formula, symmetry, case, theory, remark, result
La2ScGaO6, C2/m, in the unit cell of La2ScAlO6, HSE06, -, average nearest-neighbor distance ⟨d_NN⟩ 2.043 Å; Ga-site bond length averaged over the 6 nearest neighbours 1.960 Å
LaRuC2, Cmcm, "[001], [100] shear strain component = +1.5%", r²SCAN, -, average nearest-neighbor distance ⟨d_NN⟩ 1.880 Å; minimum distance from Ru to its nearest neighbors 2.135 Å; distance from ruthenium to the furthest atom in its first coordination sphere 2.171 Å
Sn3Si2C3, Fmm2, in the unit cell of Ge3Si2C3, PBEsol, -, average nearest-neighbor distance ⟨d_NN⟩ 1.955 Å; Sn-site bond length averaged over the 4 nearest neighbours 2.263 Å
Cu2NBr, P-6m2, on the lattice of Cu2NI, PBEsol, -, average nearest-neighbor distance ⟨d_NN⟩ 2.044 Å; d_avg (Br site to first-shell neighbours) 2.127 Å
Ca3SiO, Imma, "+1% strain along [010], no Poisson relaxation", HSE06, -, average nearest-neighbor distance ⟨d_NN⟩ 2.516 Å; minimum distance from Si to its nearest neighbors 3.100 Å; distance from silicon to the furthest atom in its first coordination sphere 3.577 Å
SnO, Pmn2_1, "[100], [001] shear strain component = +4.5%", r2SCAN+D3(BJ), -, average nearest-neighbor distance ⟨d_NN⟩ 2.122 Å; minimum distance from O to its nearest neighbors 2.122 Å; distance from oxygen to the furthest atom in its first coordination sphere 2.139 Å
MgCdCoAs2O8, P1, "(001)-plane biaxial strain: +1.6%, cell clamped out of plane", PBEsol, -, average nearest-neighbor distance ⟨d_NN⟩ 1.797 Å; minimum distance from Mg to its nearest neighbors 1.980 Å; distance from magnesium to the furthest atom in its first coordination sphere 2.172 Å
PtAuPb2, R-3m, -, r²SCAN, doubtful, average nearest-neighbor distance ⟨d_NN⟩ 2.866 Å
InAgTeSe, P2/m, in the unit cell of YAgTeSe, r²SCAN, -, average nearest-neighbor distance ⟨d_NN⟩ 2.830 Å; In-site bond length averaged over the 8 nearest neighbours 3.081 Å
BeO, P4_2/mnm, "(100)-plane biaxial strain: +3%, cell clamped out of plane", HSE06, -, average nearest-neighbor distance ⟨d_NN⟩ 1.652 Å; minimum distance from O to its nearest neighbors 1.652 Å; distance from oxygen to the furthest atom in its first coordination sphere 1.708 Å
BaIr2Ga5, Immm, "[001], [100] shear strain component = +3%", r²SCAN, -, average nearest-neighbor distance ⟨d_NN⟩ 2.570 Å; minimum distance from Ba to its nearest neighbors 3.541 Å; distance from barium to the furthest atom in its first coordination sphere 4.285 Å
TaNbAsP, Cm, "[100], [010] shear strain component = +1.5%", r²SCAN, -, average nearest-neighbor distance ⟨d_NN⟩ 2.554 Å; minimum distance from Ta to its nearest neighbors 2.541 Å; distance from tantalum to the furthest atom in its first coordination sphere 2.632 Å